Computed values

Calculations on Ho2AlSi2 (Immm) with r2SCAN yield an interband imaginary permittivity ε″ at 3 eV of 16 and an interband imaginary permittivity ε″ at 5 eV of 9.7.
With r²SCAN+rVV10, we obtain for monoclinic Sn5GeSe6 (C2/m) an interband imaginary permittivity ε″ at 3 eV of 20 and an interband imaginary permittivity ε″ at 5 eV of 4.0.
Calculations on orthorhombic Sc6Zn5 intermetallic (Immm) with r2SCAN yield an interband imaginary permittivity ε″ at 0.5 eV of 63, an interband imaginary permittivity ε″ at 0.75 eV of 33, an interband imaginary permittivity ε″ at 1 eV of 23, an interband imaginary permittivity ε″ at 1.25 eV of 18, an interband imaginary permittivity ε″ at 1.5 eV of 17 and an interband imaginary permittivity ε″ at 2 eV of 13.
Calculations on cubic HfNbMoIr intermetallic (F-43m) with r2SCAN yield an interband imaginary permittivity ε″ at 3 eV of 27 and an interband imaginary permittivity ε″ at 5 eV of 13.
With r2SCAN, we obtain for Ba3Cu2Zn2P4 (P-3m1) an interband imaginary permittivity ε″ at 0.5 eV of 0.20, an interband imaginary permittivity ε″ at 0.75 eV of 0.08, an interband imaginary permittivity ε″ at 1 eV of 0.27, an interband imaginary permittivity ε″ at 1.25 eV of 2.0, an interband imaginary permittivity ε″ at 1.5 eV of 2.4 and an interband imaginary permittivity ε″ at 2 eV of 10.
With r2SCAN, we obtain for tetragonal BaAg2P2 (barium silver phosphide) (I4/mmm) an interband imaginary permittivity ε″ at 3 eV of 9.6 and an interband imaginary permittivity ε″ at 5 eV of 7.9.
With r2SCAN, we obtain for tetragonal Ni3Si (nickel silicide) (I4/mmm) an interband imaginary permittivity ε″ at 3 eV of 7.8 and an interband imaginary permittivity ε″ at 5 eV of 7.2.
With r2SCAN, we obtain for tetragonal Ag4ZnIn intermetallic (P4/mmm) an interband imaginary permittivity ε″ at 0.5 eV of 36, an interband imaginary permittivity ε″ at 0.75 eV of 25, an interband imaginary permittivity ε″ at 1 eV of 16, an interband imaginary permittivity ε″ at 1.25 eV of 13, an interband imaginary permittivity ε″ at 1.5 eV of 8.2 and an interband imaginary permittivity ε″ at 2 eV of 7.9.
With r2SCAN, we obtain for monoclinic BaMg9Zn3 intermetallic (C2/m) an interband imaginary permittivity ε″ at 0.5 eV of 128, an interband imaginary permittivity ε″ at 0.75 eV of 88, an interband imaginary permittivity ε″ at 1 eV of 57, an interband imaginary permittivity ε″ at 1.25 eV of 48, an interband imaginary permittivity ε″ at 1.5 eV of 40 and an interband imaginary permittivity ε″ at 2 eV of 18.
With r2SCAN, we obtain for α-Nb2C (Pnma) an interband imaginary permittivity ε″ at 0.5 eV of 58, an interband imaginary permittivity ε″ at 0.75 eV of 47, an interband imaginary permittivity ε″ at 1 eV of 39, an interband imaginary permittivity ε″ at 1.25 eV of 32, an interband imaginary permittivity ε″ at 1.5 eV of 30 and an interband imaginary permittivity ε″ at 2 eV of 24.
Calculations on orthorhombic Y3Ir2Pd intermetallic (Cmmm) with r2SCAN yield an interband imaginary permittivity ε″ at 3 eV of 8.3 and an interband imaginary permittivity ε″ at 5 eV of 12.
Calculations on La3Zn4Ge2 (C2/m) with r2SCAN yield an interband imaginary permittivity ε″ at 3 eV of 12 and an interband imaginary permittivity ε″ at 5 eV of 8.7.
Calculations on Ca2Rh3IrGe4 (P-4m2) with r2SCAN yield an interband imaginary permittivity ε″ at 0.5 eV of 19, an interband imaginary permittivity ε″ at 0.75 eV of 28, an interband imaginary permittivity ε″ at 1 eV of 20, an interband imaginary permittivity ε″ at 1.25 eV of 18, an interband imaginary permittivity ε″ at 1.5 eV of 17 and an interband imaginary permittivity ε″ at 2 eV of 16.
With r²SCAN+rVV10, we obtain for La8SiBi3Te4 (R-3m) an interband imaginary permittivity ε″ at 3 eV of 9.2 and an interband imaginary permittivity ε″ at 5 eV of 9.7.
With r2SCAN, we obtain for RhPt3Al4 (R3) an interband imaginary permittivity ε″ at 0.5 eV of 28, an interband imaginary permittivity ε″ at 0.75 eV of 15, an interband imaginary permittivity ε″ at 1 eV of 22, an interband imaginary permittivity ε″ at 1.25 eV of 27, an interband imaginary permittivity ε″ at 1.5 eV of 17 and an interband imaginary permittivity ε″ at 2 eV of 18.
Calculations on cubic Y4PdAl12 intermetallic (Im-3m) with r2SCAN yield an interband imaginary permittivity ε″ at 3 eV of 19 and an interband imaginary permittivity ε″ at 5 eV of 8.2.
With r2SCAN, we obtain for NbRu6Al5 (Cmmm) an interband imaginary permittivity ε″ at 0.5 eV of 59, an interband imaginary permittivity ε″ at 0.75 eV of 28, an interband imaginary permittivity ε″ at 1 eV of 16, an interband imaginary permittivity ε″ at 1.25 eV of 9.6, an interband imaginary permittivity ε″ at 1.5 eV of 8.0 and an interband imaginary permittivity ε″ at 2 eV of 8.8.
With r2SCAN, we obtain for orthorhombic Au5Zn2In intermetallic (Cmmm) an interband imaginary permittivity ε″ at 0.5 eV of 85, an interband imaginary permittivity ε″ at 0.75 eV of 43, an interband imaginary permittivity ε″ at 1 eV of 33, an interband imaginary permittivity ε″ at 1.25 eV of 27, an interband imaginary permittivity ε″ at 1.5 eV of 25 and an interband imaginary permittivity ε″ at 2 eV of 17.
Calculations on SmPd2Al3 (P6/mmm) with r2SCAN yield an interband imaginary permittivity ε″ at 0.5 eV of 71, an interband imaginary permittivity ε″ at 0.75 eV of 20, an interband imaginary permittivity ε″ at 1 eV of 12, an interband imaginary permittivity ε″ at 1.25 eV of 11, an interband imaginary permittivity ε″ at 1.5 eV of 10 and an interband imaginary permittivity ε″ at 2 eV of 10.
With r2SCAN, we obtain for Ti2Nb6Sn (C2/m) an interband imaginary permittivity ε″ at 3 eV of 18 and an interband imaginary permittivity ε″ at 5 eV of 13.
With r2SCAN, we obtain for tetragonal NbWMo intermetallic (I4mm) an interband imaginary permittivity ε″ at 0.5 eV of 44, an interband imaginary permittivity ε″ at 0.75 eV of 53, an interband imaginary permittivity ε″ at 1 eV of 41, an interband imaginary permittivity ε″ at 1.25 eV of 37, an interband imaginary permittivity ε″ at 1.5 eV of 30 and an interband imaginary permittivity ε″ at 2 eV of 24.
With r²SCAN+rVV10, we obtain for orthorhombic La2NiSe (lanthanum nickel selenide) (Cmcm) an interband imaginary permittivity ε″ at 0.5 eV of 78, an interband imaginary permittivity ε″ at 0.75 eV of 40, an interband imaginary permittivity ε″ at 1 eV of 31, an interband imaginary permittivity ε″ at 1.25 eV of 20, an interband imaginary permittivity ε″ at 1.5 eV of 12 and an interband imaginary permittivity ε″ at 2 eV of 11.
With r2SCAN, we obtain for orthorhombic CaScIn intermetallic (Pnma) an interband imaginary permittivity ε″ at 0.5 eV of 11, an interband imaginary permittivity ε″ at 0.75 eV of 36, an interband imaginary permittivity ε″ at 1 eV of 40, an interband imaginary permittivity ε″ at 1.25 eV of 37, an interband imaginary permittivity ε″ at 1.5 eV of 26 and an interband imaginary permittivity ε″ at 2 eV of 20.
Calculations on cubic TbRu4P12 (terbium ruthenium phosphide) (Im-3) with r2SCAN yield an interband imaginary permittivity ε″ at 3 eV of 13 and an interband imaginary permittivity ε″ at 5 eV of 17.